First-principles data

Cu on Zn's site next to Mg on Zn's site in wurtzite ZnO (space group P63mc) (charge 0, spin 1/2, about C1 symmetry, nucleus: O with 1 Mg at 1.95 Å, 1 Cu at 1.97 Å and 2 Zn at 1.97 to 1.98 Å, 1.97 Å from the atom with the most spin) was studied in PBEsol on HSE06 geometries, where its isotropic ¹⁷O hyperfine coupling a equals -11.8 MHz, its axial ¹⁷O hyperfine coupling b (A∥ = a + 2b) equals -11.6 MHz, its quadrupole coupling eQVzz/h of ¹⁷O equals 2.79 MHz and its net spin on the atom (in its Voronoi cell) equals 0.070 electrons. Within PBEsol, the band of the skeletal bend at Si bonded to two C, N and O (mixed with the Si-N stretch of N bonded to two C and Si; skeletal bend at N bonded to two C and Si; one mode per cell) at the reacting site after the step O-H* + SiMe3(NC4H8) → O-SiMe2(NC4H8)* + CH4 on (101) surface of α-cristobalite SiO₂ with 4.9 Q³ silanols/nm² (1.6 nm² surface cell) (remark: such values missed their lab check in r2SCAN+rVV10; the product may have lower forms; less sure, as it couples to atoms that were held) is found to have a harmonic wavenumber of 436 cm-1. The Ge-Si pair (Ge_La–Si_La) in hexagonal La₂O₃ (space group No. 164) (defect charge of 0) was studied in r2SCAN, where its Bader charge of O (one atom 1.4 Å from the defect's centre) equals -1.53 e, its Bader charge of O (one atom 2.0 Å from the defect's centre) equals -1.56 e, its Bader charge of O (mean over 2 atoms 2.4 Å from the defect's centre) equals -1.36 e, its Bader charge of O (mean over 2 atoms 3.1 Å from the defect's centre) equals -1.56 e, its Bader charge of La (mean over 2 atoms 3.3 Å from the defect's centre) equals 2.10 e and its Bader charge of O (mean over 2 atoms 3.5 Å from the defect's centre) equals -1.40 e. An O atom (bonded to 2 Ga and 1 Zn; 3.60 Å from the defect) at an O vacancy (charge +2; the missing O was bonded to 3 Ga; nearest metals Ga at 1.9 Å, Ga at 2.8 Å, Ga at 2.9 Å, Ga at 3.1 Å and Ga at 3.6 Å) in Ga-Zn-O in the amorphous phase (Ga:Zn at. ratio 5:1) was studied in r2SCAN (remark: not checked against measurements; a learned potential made the glass; includes a lasting rearrangement of the glass; without the cell's charged background, about 0.2 eV higher per unit of positive charge; with the core hole its sign may differ), where its initial-state O 1s binding-energy shift (relative to its element's mean in the defect-free film) equals -0.24 eV and its initial-state O 1s binding-energy shift (relative to the same atom without the defect) equals -0.05 eV. Within PBEsol, Ti at the bcc W Σ9 (114)[11̄0] symmetric tilt GB (one solute per 0.85 nm² of boundary area) (remark: only its sign in r2SCAN was checked against measurements) is found to have a Rice-Wang change in the work of separation per solute atom (negative if embrittling) (solute at its most stable site on either fracture surface) of -0.20 eV. the product complex of the gas-phase reaction Ru(dmpd)2 + SiH(NH2)3 → RuH(dmpd) + Si(NH2)3(CH(C(CH2)(CH3))2) (singlet; second reactant: a molecular model of a hydride on nitride; surface modeled: silicon nitride; dmpd: 2,4-dimethylpentadienyl) was studied in PBE0-D3(BJ)//ωB97X-D3(BJ) (remark: not checked against measurements), where its enthalpy at 298 K relative to the separated reactants equals -6.2 kJ/mol. An O atom (bonded to 1 In and 3 Zn at 1.93 to 2.12 Å) in In-Zn-O in the amorphous phase (In:Zn at. ratio 1:3) (defect-free quenched configuration #6) was studied in HSE06 on r2SCAN geometries (remark: such values missed their lab check; a learned potential made the glass), where its quadrupole coupling C_Q of ¹⁷O equals 2.25 MHz. Within HSE06, the Sb-Se pair (Sb_Si–Se_Si) in Si (charge 0, spin 1/2, about C3v symmetry, nucleus: Si with 4 Si at 2.36 Å, 5.8 Å from the atom with the most spin, mean of 6 alike) (remark: probably depends on the cell's size) is found to have a net spin on the atom (in its Voronoi cell) of 0.008 electrons, a net s spin on the atom (in its PAW sphere) of 0.002 electrons and a net p spin on the atom (in its PAW sphere) of 0.001 electrons. Interstitial Cl (Clᵢ) in Ti₂CN (space group No. 141) (Cl replaces C and the displaced C goes off-lattice (lowest-energy site), neighbours 6 Ti/8 N/1 C) was studied in r2SCAN, where its Bader charge of Cl equals -0.86 e and its Bader volume of Cl equals 15.4 Å³. the reaction MoO2I2* → MoO2I* + I* on Mo(321) precovered with 16.2 B per nm² (1.11 nm² cell) was studied in optB88-vdW//rev-vdW-DF2 (remark: the same calculation in rev-vdW-DF2 missed its lab check on clean surfaces' barriers; the search may have missed a lower arrangement of the layer; no saddle was found on the path), where its energy of the proposed path's top relative to the gas-phase reactant equals -3.60 eV and its energy of the proposed path's top less that on the clean surface, both relative to the gas equals 3.10 eV. the elementary step SiClF₂* → SiClF* + F* at the Co/Si-terminated (110) surface of CoSi₂ was studied in optB88-vdW//rev-vdW-DF2 (remark: the same calculation in rev-vdW-DF2 missed its lab check), where its activation barrier from the adsorbed reactant equals 0.49 eV. Within r2SCAN+rVV10, the band of the bend of OH bonded to two Hf (mixed with the antisymmetric Hf-O stretch of O bonded to three Hf; the 4th highest in wavenumber of 4 such; one mode per cell) at the reacting site after the step O-H* + O-HfCl3* → (O)2HfCl2* + HCl (earlier: HfCl4 binds at O-H and loses Cl as HCl; one surface proton had also moved) on hydroxylated (001) surface of monoclinic HfO₂ with 7.6 bridging OH groups per nm² (1.1 nm² surface cell) (remark: not checked against measurements; the product may have lower forms) is found to have an infrared intensity (per cell, field normal to the surface) of 20 km/mol.